Zr5C4N [R-3m]; r2SCAN; superconducting Tc (mu* = 0.10): 1.1 K; superconducting Tc (mu* = 0.16): 0.00 K
Ba3Si2As4 [C2/c]; r2SCAN+rVV10; highest lattice vibrational frequency: 448 cm⁻¹; arithmetic mean of the phonon frequencies: 159 cm⁻¹; Debye characteristic temperature from the first moment of the phonon spectrum: 305 K; width of the widest forbidden frequency range between phonon bands: 63 cm⁻¹; zero-point energy: 29.6 meV/atom; specific heat at constant volume at 298 K: 0.274 J/(g K)
PbTiO4 [I4_1md], negative charge carriers (e⁻); r2SCAN with spin–orbit coupling; absolute Seebeck coefficient S(T = 600 K) at doping level N = 1e+18 cm⁻³: -576 μV K⁻¹; absolute Seebeck coefficient S(T = 600 K) at doping level N = 1e+19 cm⁻³: -380 μV K⁻¹; absolute Seebeck coefficient S(T = 600 K) at doping level N = 1e+20 cm⁻³: -195 μV K⁻¹; absolute Seebeck coefficient S(T = 600 K) at doping level N = 1e+21 cm⁻³: -72 μV K⁻¹
MgGe(SO4)3 [R3c]; r2SCAN; maximum polar-mode LO frequency ωLO: 1350 cm⁻¹
Y3AgSiS7 [P6_3], for T = 300 K; r2SCAN; phonon thermal conductivity: 1.7 W/m·K; isotope-pure lattice thermal conductivity (LTC): 1.8 W/m·K; lattice contribution to the thermal conductivity with 100 nm grains: 1.4 W/m·K; lattice heat diffusivity: 0.96 mm²/s; CV/V: 1.80 MJ/(m³ K); mode-heat-capacity-weighted average anharmonic linewidth as a percentage of frequency: 2.6
InAlCl4 [Pnma]; HSE06; electronic dielectric constant: 3.07; refractive index (RI): 1.75; Δn: 0.051; reflectivity below the band gap: 0.075; electronic dipole polarizability: 16.5 Å³ per formula unit
YFe4Al8 [I4/mmm]; PBEsol; room-temperature resistivity: 22 μΩ cm
Ga2SnTe [I-42d]; HSE06 with spin–orbit coupling; intrinsic electrical conductivity divided by the relaxation time at 300 K: 1.8e-05 ×10¹⁸ per Ω m s; intrinsic electrical conductivity divided by the relaxation time at 600 K: 0.011 ×10¹⁸ per Ω m s; intrinsic electrical conductivity divided by the relaxation time at 900 K: 0.13 ×10¹⁸ per Ω m s
strontium stannate (SrSnO3) [R-3c], hole carriers; r2SCAN with spin–orbit coupling; absolute Seebeck coefficient S(T = 600 K) at doping level N = 1e+18 cm⁻³: 778 μV K⁻¹; absolute Seebeck coefficient S(T = 600 K) at doping level N = 1e+19 cm⁻³: 580 μV K⁻¹; absolute Seebeck coefficient S(T = 600 K) at doping level N = 1e+20 cm⁻³: 383 μV K⁻¹; absolute Seebeck coefficient S(T = 600 K) at doping level N = 1e+21 cm⁻³: 194 μV K⁻¹
lithium cobalt fluorosulfate (LiCo(SO4)F) [P-1]; r2SCAN+U; rms vibrational amplitude of S in the a direction at 298 K: 0.073 Å; square root of the b-axis mean-square displacement of S at 298 K: 0.081 Å; root mean square atomic displacement (S, ∥ c, 298 K): 0.088 Å; rms vibrational amplitude of O in the a direction at 298 K: 0.097 Å; square root of the b-axis mean-square displacement of O at 298 K: 0.109 Å; root mean square atomic displacement (O, ∥ c, 298 K): 0.114 Å
delafossite copper indium oxide [R-3m]; r2SCAN with spin–orbit coupling (remark: The undoped crystal's own electrons and holes change the coefficient by 10 μV/K or more up to 10¹⁹ per cm³ at 600 K and up to 10²⁰ at 900 K, and the second set's often at heavier doping and lower temperature too. Those values, of which some even have their sign reversed, hang on the gap, and on giving electrons and holes the same relaxation time. r2SCAN usually makes a gap too narrow. HSE06 gives these bands a gap of 1.68 eV); intrinsic electrical conductivity divided by the relaxation time at 600 K: 0.025 ×10¹⁸ per Ω m s; intrinsic electrical conductivity divided by the relaxation time at 900 K: 0.35 ×10¹⁸ per Ω m s
AgCrTeO6 [Cc], for T = 600 K; r2SCAN; phonon thermal conductivity: 2.9 W/m·K; isotope-pure lattice thermal conductivity (LTC): 2.9 W/m·K; lattice contribution to the thermal conductivity with 100 nm grains: 2.5 W/m·K; lattice heat diffusivity: 0.92 mm²/s; CV/V: 3.18 MJ/(m³ K); mode-heat-capacity-weighted average anharmonic linewidth as a percentage of frequency: 3.3
Al2Si2O7 [C2/c], at 600 K; r2SCAN; 50% quantile of the κL-weighted phonon frequency distribution: 86 cm⁻¹; 90% quantile of the κL-weighted phonon frequency distribution: 331 cm⁻¹
FeGaIrO6 [P-31c], for T = 600 K; r2SCAN+U; a-axis lattice thermal conductivity: 3.2 W/m·K; κph ∥ b: 3.2 W/m·K; c-axis phonon thermal conductivity kph: 2.8 W/m·K
PtSbSe [P213]; r2SCAN; (1/ρ)(dρ/dT) at 300 K: 0.35 % per K; electrical resistivity at 77 K: 9.1 μΩ cm; 300 K resistivity of a 8 nm line along the most conductive of the three axes: 85 μΩ cm; current-weighted electron mean free path at 300 K: 5.9 nm; Drude scattering time τ at 300 K: 8.9 fs; κe (Wiedemann–Franz, 300 K): 15 W/m·K
ordered Ga0.5Al0.5P [P-4m2]; r2SCAN; Fröhlich coupling constant α for electrons: 0.300; Eb (electron polaron): 16 meV; electron-polaron mass m_pol: 0.55 m0; hole polaron coupling constant (Froehlich alpha): 0.303; polaron binding energy Ep (holes): 16 meV; hole polaron effective mass: 0.51 m0